Computed values

| Crystal | Symmetry | Theory | Remark | Result |
|---|---|---|---|---|
| LaNi4Ge | Cmmm | r2SCAN meta-GGA | - | ΔE_f -0.42 eV/atom |
| CaMn3Br8 | R-3m | r2SCAN+U+rVV10 | - | electron occupation of the 3d subshell per manganese atom 5.2; occupied Mn 3d band center relative to the valence band maximum -3.18 eV; electron occupation of the 4p subshell per bromine atom 5.6; occupied Br 4p band center relative to the valence band maximum -1.98 eV |
| NaPtF6 | R-3 | r2SCAN meta-GGA | - | electron occupation of the 5d subshell per platinum atom 7.0; normalized first moment of the occupied Pt 5d projected density of states about E_F -4.43 eV; electron occupation of the 2p subshell per fluorine atom 5.5; normalized first moment of the occupied F 2p projected density of states about E_F -3.15 eV |
| Sc2TiCo3 | Cmmm | r2SCAN meta-GGA | - | bulk elastic modulus 119 GPa |
| Ca2SnGe | Amm2 | r2SCAN meta-GGA | - | L* (CIELAB colour) 73; CIELAB a* -4; colour coordinate b* 1; C*_ab 4 |
| CsNaZnBr4 | P21/m | HSE06 hybrid DFT | - | calculated smallest valence-to-conduction band separation at the same k-point 4.95 eV; calculated SOC-corrected band gap 4.86 eV |
| V2WRu | P4/mmm | r2SCAN meta-GGA | - | DOS at the Fermi level 0.42 per eV per atom |
| BaSrAu4 | P6/mmm | r2SCAN meta-GGA | metallic, and in good metals electrons carry most of the heat | bulk modulus divided by modulus of rigidity 2.97; v_l 2.77 km s⁻¹; S-wave velocity V_S 1.33 km s⁻¹; v_m 1.50 km s⁻¹; Debye temperature 149 K; amorphous limit of the lattice thermal conductivity 0.34 W/mK |
| LiAgMoCl6 | P-31c | r2SCAN+U | - | hole effective mass m_h* in the (001) plane 3.2 m_0; hole effective mass along [001] 1.3 m_0 |
| LaEu2Rh | Cmcm | r2SCAN meta-GGA | - | d_NN(La–Rh) 2.69 Å; d_NN(Eu–Rh) 3.15 Å |
| ZrAu6Zn5 | Cmmm | r2SCAN meta-GGA | - | d_NN(Au–Zn) 2.68 Å; d_NN(Zr–Au) 2.84 Å |
| Cs2Ca3Cl8 | C2/m | r2SCAN+rVV10 | - | ΔE_hull 57 meV/atom; energy of cohesion 4.10 eV/atom; crystallographic density D_x 2.45 g/cm3 |
| Ca3Ni8Sn | R3m | r2SCAN meta-GGA | - | electron occupation of the 3d subshell per nickel atom 9.0; normalized first moment of the occupied Ni 3d projected density of states about E_F -1.73 eV; electron occupation of the 5s subshell per tin atom 1.6; normalized first moment of the occupied Sn 5s projected density of states about E_F -8.03 eV; electron occupation of the 5p subshell per tin atom 3.1; normalized first moment of the occupied Sn 5p projected density of states about E_F -3.88 eV |
| MnOsSb2O6 | P21/c | r2SCAN+U | - | average Bader charge of Mn 1.56 e; average Bader charge of Os 1.94 e; average Bader charge of Sb 1.94 e; average Bader charge of O -1.23 e |
| Fr3KHg2F9 | P-3m1 | r2SCAN meta-GGA | - | net magnetic moment μ 0.07 μB/atom |
| Hf2Au6Zn | C2/m | r2SCAN meta-GGA | - | interband contribution to ε_2 at 0.5 eV 49; interband contribution to ε_2 at 0.75 eV 36; interband contribution to ε_2 at 1 eV 28; interband contribution to ε_2 at 1.25 eV 24; interband contribution to ε_2 at 1.5 eV 22; interband contribution to ε_2 at 2 eV 17 |
| Sr5Ge7 | P-62m | r2SCAN meta-GGA | - | wavelength of the reflectance dip 740 nm; R at the reflectance dip 31 % |
| La2AsICl | P3m1 | r2SCAN+rVV10 | - | ΔE_f -2.06 eV/atom |
| Cs5CuP2 | P6_3/mmc | r2SCAN+rVV10 | - | DOS effective mass m_d* of the conduction band 0.39 m_0; CB effective density of states at 300 K 6.2e+18 per cm³; energy separation to the next conduction band 0.46 eV; valence-band hole effective mass 1.8 m_0; density of states effective mass of holes 3.7 m_0; effective density of states in the valence band at 300 K 1.8e+20 per cm³ |
| BaRhZn2In | P4/mmm | r2SCAN meta-GGA | - | reflectivity for light of wavelength 450 nm 54 %; reflectivity for light of wavelength 550 nm 44 %; reflectivity for light of wavelength 633 nm 41 %; reflectivity for light of wavelength 650 nm 41 % |
| Ni5GaB | P4/mmm | r2SCAN meta-GGA | - | volume 10.3 Å3/atom |
| SrCa2LaPd | P4/mmm | r2SCAN meta-GGA | - | orbital-resolved DOS at E_F for Sr 4d (eV⁻¹ per Sr atom) 0.63; orbital-resolved DOS at E_F for Ca 3d (eV⁻¹ per Ca atom) 0.31; orbital-resolved DOS at E_F for La 5d (eV⁻¹ per La atom) 0.84; orbital-resolved DOS at E_F for La 4f (eV⁻¹ per La atom) 0.085; orbital-resolved DOS at E_F for Pd 4d (eV⁻¹ per Pd atom) 0.058 |
| (NH4)2Se2 | Amm2 | r2SCAN+rVV10 | - | m_e*[100] 0.11 m_0; m_e* along c 1.9 m_0; effective electron mass in the b direction 2.0 m_0 |
| C14H11ClN4O2S | P-1 | r2SCAN+rVV10 | - | electron occupation of the 2p subshell per nitrogen atom 3.6; occupied N 2p band center relative to the valence band maximum -4.93 eV; electron occupation of the 3p subshell per sulfur atom 1.5; occupied S 3p band center relative to the valence band maximum -7.98 eV; electron occupation of the 3p subshell per chlorine atom 5.0; occupied Cl 3p band center relative to the valence band maximum -3.49 eV |